Simulation summary

crystal	symmetry	system	functional	remark	result	observed
monoclinic ordered HgGa0.5Al0.5Cl2	Cm, No. 8	-	LMBJ	-	hole mass (harmonic mean over directions) 0.184 m_e	-
monoclinic PdCo2Pt5Ni2	P2/m, No. 10	-	DFT-LDA	-	density of states within about 0.2 eV of the Fermi level 1.251 states/eV per atom; spin polarisation near the Fermi level -44.03 %; largest spin moment on one atom 1.808 μB	-
monoclinic KH2PO3Se	Cm, No. 8	-	HSE06@PBE	-	calculated band gap 5.13 eV	-
FePSe	P21/c	+1.5% uniaxial strain along [001]	SevenNet-0 (machine-learned potential)	-	energy relative to the unstrained cell 1.389 meV/atom; uniaxial stress, positive in tension 2.090 GPa	-
Ba2Sc2O5	P4/mmm	at 6 GPa	HSE06 hybrid DFT	-	electron effective mass 0.70 electron masses	-
rhombohedral ordered In0.5Al0.5Sb	R3m, No. 160	biaxial ε∥ = -1%, (0001) plane	r2SCAN meta-GGA	doubtful	electron effective mass 0.06 electron masses	-
RbLaV2O6	Fm-3m	-	r2SCAN meta-GGA	-	volume 11.5 Å³ per atom	-
monoclinic CuCo2CrO4	C2/m, No. 12	-	PET-OMat-S (machine-learned potential)	-	lowest optical phonon at the zone centre (negative if imaginary) 94.51 cm⁻¹	-
monoclinic C8H18N2O4	C2/m, No. 12	1.5 GPa	rVV10	without LO-TO splitting	highest zone-center phonon 3067 cm⁻¹	-
tetragonal Pd3Ni5	P4/mmm, No. 123	-	DFT-LDA	-	magnetic moment 0.53 μB per atom	-
monoclinic Ba4PbSeI2	P2/m, No. 10	biaxial ε∥ = -3%, (001) plane	WC	-	energy relative to the unstrained cell 7.921 meV/atom; mean in-plane stress, positive in tension -1.049 GPa	-
tetragonal Mn2Ir2Co2GaSi	P-4m2, No. 115	-	HSE06 hybrid DFT	-	density of states within about 0.2 eV of the Fermi level 0.288 states/eV per atom; spin polarisation near the Fermi level -5.74 %; largest spin moment on one atom 3.889 μB	-
monoclinic Ti2PtTe6	C2/m, No. 12	6 GPa	OFR2	-	density of states within about 0.2 eV of the Fermi level 0.548 states/eV per atom	-
trigonal Mn2Rh3Ge	P-3m1, No. 164	6 GPa	DFT (PBEsol)	-	magnetic moment 1.49 μB per atom	-
tetragonal Y4AlP5	I4/m, No. 87	-	r2SCAN meta-GGA	-	formation energy -1.48 eV per atom	-
orthorhombic Ba2IrCuCd4	Amm2, No. 38	-	DFT-LDA	-	calculated band gap 0.00 eV	-
La2AsN	P4/mmm	-	DFT (PBEsol)	-	volume 23.8 Å³ per atom	-
rhombohedral CdGaSbS	R3m, No. 160	biaxial ε∥ = +1.5%, (11-20) plane	DFT (PBEsol)	-	volume 27.2 Å³ per atom	-
tetragonal CdHgOTe	P-4, No. 81	biaxial ε∥ = -0.75%, (001) plane	DFT (PBEsol)	-	volume 24.0 Å³ per atom	-
tetragonal Cs2CAs2	I4/mmm, No. 139	-	DFT (PBEsol)	without LO-TO splitting	highest zone-center phonon 1087 cm⁻¹	-
Mg3WAu12	P4/mmm	-	r2SCAN meta-GGA	-	volume 17.3 Å³ per atom	-
tetragonal MgPbMo2O8	I-4, No. 82	-	MACE-MPA-0 (machine-learned potential)	-	lowest optical phonon at the zone centre (negative if imaginary) -112.5 cm⁻¹	-
triclinic Li2HgGeS3Se	P1, No. 1	ordered, space group P1, 50% unlike pairs	HSE06 hybrid DFT	-	volume 22.2 Å³ per atom	-
triclinic C34H20F4O2	P-1, No. 2	-	r2SCAN+D3(BJ)	doubtful	hole mass (harmonic mean over directions) 2.116 m_e	-
cubic Mg6SnSiNF	F-43m, No. 216	-0.8% uniaxial deformation along [111]	vdW-DF3-opt1	-	volume 16.3 Å³ per atom	-
orthorhombic BeSiN2	-	-1.6% uniaxial deformation along [010]	DFT (PBEsol)	without LO-TO splitting	highest zone-center phonon 938 cm⁻¹	-
MgPt4Zn3	I4/mmm	+1.2% biaxial strain in the (100) plane	DFT (PBEsol)	-	calculated band gap 0.00 eV	-
tetragonal Lu2CuO4	I4/mmm, No. 139	-	PBEsol+DMFT	-	largest lasting moment of a d shell in the paramagnet 0.234 μB; largest instantaneous moment of a d shell 0.800 μB; mass enhancement of the quasiparticles 2.098	-
tetragonal Ba2IrRhAs2F2	P-4m2, No. 115	-	DFT (PBEsol)	-	density of states within about 0.2 eV of the Fermi level 0.480 states/eV per atom	-
CuCN	P6mm	on the lattice of AuCN	rev-vdW-DF2	-	onset of strong absorption (10 per μm) 2.194 eV; reflectance at 589 nm 21.74 %; refractive index at 589 nm 2.673; extinction coefficient at 589 nm 0.414; refractive index at 193 nm 1.840; extinction coefficient at 193 nm 1.301	unstrained CuCN (orthorhombic, C2221): refractive index = 1.73 (at 589 nm, least principal value)
tetragonal V4GaSi	P4/mmm, No. 123	-	DFT (PBEsol)	-	density of states within about 0.2 eV of the Fermi level 0.789 states/eV per atom	-
orthorhombic HRhS2	Pmn21, No. 31	biaxial ε∥ = +0.8%, (010) plane	sX-LDA	-	calculated smallest direct gap 1.549 eV	-